Calculated properties

CsLiHgTe₂ (space group I-4m2, tetragonal) was studied in r²SCAN, where its hole mass (harmonic mean over directions) equals 0.369 m_e, its shear modulus (Hill average) equals 11.35 GPa, its Young's modulus (Hill average) equals 28.56 GPa, its elastic constant C11 equals 43.96 GPa and its elastic constant C12 equals 6.89 GPa.

Within OFR2, HgSnBi2 (space group Pmmn) is found to have a density of states within about 0.2 eV of the Fermi level of 0.491 states/eV per atom.

W₆Si₃C₂N (space group P2, monoclinic) (+1% (001) biaxial strain, out-of-plane dimension fixed) was studied in r2SCAN-L, where its density of states within about 0.4 eV of the Fermi level equals 0.481 states/eV per atom.

Ag₂Zn₂AlGaSe₆ (space group P1, triclinic) was studied in GGA-PBEsol, where its elastic Debye temperature equals 233.5 K.

Within OFR2, α-iron ((110) biaxial strain, ε = +1%) is found to have a density of states within about 0.2 eV of the Fermi level of 0.900 states/eV per atom, a mean Fermi velocity of 4.088 10⁵ m/s, a spin polarisation near the Fermi level of 48.42 %, a largest spin moment on one atom of 2.190 μB, an energy relative to the unstrained cell of 1.839 meV/atom and a mean in-plane stress, positive in tension of 3.314 GPa. Measurements on unstrained Fe (bcc, Im-3m) find an ordered moment of 2.22 μB (for Fe, polarised neutron diffraction).

Hf3IrCu2Al3 (space group P-62m) (at 12 GPa) was studied in LAK, where its density of states within about 0.2 eV of the Fermi level equals 0.533 states/eV per atom.

Within HSE, Sn₄Si₉C (space group Cm, monoclinic) (+1.6% axial strain along [001] at fixed cross-section) is found to have an energy relative to the unstrained cell of 2.934 meV/atom and a uniaxial stress, positive in tension of 2.744 GPa.

Within PET-MAD-S 1.6+D3(BJ) (machine-learned potential), Rb2CsRhF6 (space group Fm-3m) is found to have an energy of formation of -2.56 eV/atom.